DFT results

In2PtCa8 (P-1, triclinic) was studied in DFT (r2SCAN), where its mean density of states in a window of roughly ±0.4 eV centred on EF equals 0.686 states/eV per atom.
Within hybrid DFT (HSE06), a neutral Au vacancy (site 4 of 7) in Au12In3Bi (Amm2) (32-atom cell) is found to have a mean density of states in a window of roughly ±0.4 eV centred on EF of 0.250 states/eV per atom.
Scandium substituting for tantalum (next to 3 Au, 1 Ta and 12 V) in AuV8Ta3 (P3m1, trigonal) (Sc doping level: 16.7%) was studied in OFR2, where its mean density of states in a window of roughly ±0.4 eV centred on EF equals 1.022 states/eV per atom.
Within r²SCAN+rVV10, MnTi4Zr (C2/m, monoclinic) is found to have a mean density of states in a window of roughly ±0.4 eV centred on EF of 0.875 states/eV per atom.
A neutral lanthanum vacancy defect (14-fold site) in SnLa5Ge2 (Fmmm, orthorhombic) (32 atoms per supercell) was studied in DFT (LDA), where its mean density of states in a window of roughly ±0.4 eV centred on EF equals 1.108 states/eV per atom.
A neutral aluminum vacancy defect (9-fold site) in Al6PtBa (P4/mmm, tetragonal) (32 atoms per supercell) was studied in mBEEF, where its mean density of states in a window of roughly ±0.4 eV centred on EF equals 0.335 states/eV per atom.
A neutral In-on-Sb antisite (site 1 of 2) in In4Sb3Se (I-42m) (32-atom cell) was studied in DFT (PBEsol), where its mean density of states in a window of roughly ±0.4 eV centred on EF equals 0.207 states/eV per atom.
Within DFT (r2SCAN), magnesium substituting for silver in Ag3Pt (Pm-3m, cubic) (on 1 of 24 sublattice sites) is found to have a mean density of states in a window of roughly ±0.4 eV centred on EF of 0.257 states/eV per atom.
Within DFT (PBEsol), Ga5Ta6 (P6_3/mmc, hexagonal) is found to have a mean density of states in a window of roughly ±0.4 eV centred on EF of 0.439 states/eV per atom.
Within r²SCAN+SOC, tin substituting for indium in Pb3InZr5 (P6_3/mcm, hexagonal) (on 1 of 4 sublattice sites) is found to have a mean density of states in a window of roughly ±0.4 eV centred on EF of 0.620 states/eV per atom.
Hafnium substituting for strontium in RhSrBaGe (R3m, rhombohedral) (on 1 of 7 sublattice sites) was studied in hybrid DFT (HSE06), where its mean density of states in a window of roughly ±0.4 eV centred on EF equals 0.717 states/eV per atom.
A neutral calcium vacancy defect in AlPt3Ca2Ge4 (P-4m2, tetragonal) (30 atoms per supercell) was studied in DFT (PBEsol), where its mean density of states in a window of roughly ±0.4 eV centred on EF equals 0.458 states/eV per atom.
Sn substituting for Nb in Nb2C (P-3m1) (1 in 18) was studied in optB86b-vdW, where its mean density of states in a window of roughly ±0.4 eV centred on EF equals 0.464 states/eV per atom.
A neutral palladium vacancy defect (site 4 of 7) in Pd13Pt3 (Amm2, orthorhombic) (32 atoms per supercell) was studied in DFT (PBEsol), where its mean density of states in a window of roughly ±0.4 eV centred on EF equals 1.639 states/eV per atom.
Al6Pd4Ca (P-6m2, hexagonal) was studied in vdW-DF-cx, where its mean density of states in a window of roughly ±0.4 eV centred on EF equals 0.349 states/eV per atom.
Pd2Nb (Immm, orthorhombic) was studied in optB86b-vdW, where its mean density of states in a window of roughly ±0.4 eV centred on EF equals 0.648 states/eV per atom.
Within DFT (r2SCAN), La6P5S (C2/m, monoclinic) is found to have a mean density of states in a window of roughly ±0.4 eV centred on EF of 0.201 states/eV per atom.
Within DFT (r2SCAN), ZnNi12Sb3 (P4/mmm, tetragonal) is found to have a mean density of states in a window of roughly ±0.4 eV centred on EF of 0.730 states/eV per atom.
LiPtSn (F-43m) was studied in HSE12s, where its mean density of states in a window of roughly ±0.4 eV centred on EF equals 0.405 states/eV per atom.
Manganese substituting for aluminum (site 1 of 2) in D022 vanadium trialuminide (Mn doping level: 3.7%) was studied in BLYP, where its mean density of states in a window of roughly ±0.4 eV centred on EF equals 0.392 states/eV per atom, its degree of spin polarisation around EF equals 5.06 %, its M_tot per cell equals 4.103 μB and its largest atomic spin magnetic moment equals 3.196 μB.
Within hybrid DFT (HSE06), niobium nitride (P-62m, hexagonal) is found to have a mean density of states in a window of roughly ±0.4 eV centred on EF of 0.103 states/eV per atom.
Magnesium substituting for silver (next to 10 Ag and 2 Sn) in SnAg5 (R32, rhombohedral) (on 1 of 20 sublattice sites) was studied in DFT (PBEsol), where its mean density of states in a window of roughly ±0.4 eV centred on EF equals 0.254 states/eV per atom.
Platinum substituting for gallium in NaCl-type gallium telluride (on 1 of 27 sublattice sites) was studied in r²SCAN+SOC (remark: doubtful), where its mean density of states in a window of roughly ±0.4 eV centred on EF equals 0.407 states/eV per atom.
A neutral Nb-on-Hf antisite in Hf2ZrNbN4 (P4/mmm) (32-atom cell) was studied in DFT (r2SCAN), where its mean density of states in a window of roughly ±0.4 eV centred on EF equals 0.366 states/eV per atom.